low-density amorphous InGaZnO4 (4.75 g/cm³), O atom (bonded to 2 In, 1 Ga and 1 Zn at 1.85 to 2.47 Å), defect-free, quenched sample 1
functional: HSE06 on r2SCAN geometries
remark: such values missed their lab check; a learned potential made the glass
quadrupole coupling C_Q of ¹⁷O: -3.37 MHz